compound & case & functional & remark & quadrupole coupling C_Q of ¹⁷O [MHz] \\
\hline
amorphous phase of In-Ga-Zn-O with 1:1:2 cation stoichiometry & O atom (bonded to 2 Ga and 2 Zn at 1.87 to 2.03 Å), defect-free quenched configuration #1 & r²SCAN with semicore states & such values missed their lab check; a learned potential made the glass & 3.38 \\
melt-quenched amorphous InGaZnO$_{4}$ (quench rate 270 K/ps) & O atom (bonded to 1 In and 2 Ga at 1.85 to 2.12 Å), defect-free quenched configuration #2 & r²SCAN with semicore states & such values missed their lab check; a learned potential made the glass & 5.56 \\
amorphous phase of In-Ga-Zn-O with 2:1:3 cation stoichiometry & O atom (bonded to 1 In, 1 Ga and 1 Zn at 1.92 to 2.10 Å), defect-free quenched configuration #1 & LAK on r²SCAN geometries & such values missed their lab check; a learned potential made the glass & -3.19 \\
a-In-Zn-O (cation ratio In:Zn = 1:5) & O atom (bonded to 4 Zn; 3.79 Å from the defect) at interstitial H (charge +1; as a hydroxyl; nearest metals Zn at 2.5 Å, Zn at 2.5 Å, Zn at 2.5 Å, Zn at 2.6 Å and Zn at 2.7 Å) & LAK on r²SCAN geometries & such values missed their lab check; a learned potential made the glass & 2.04 \\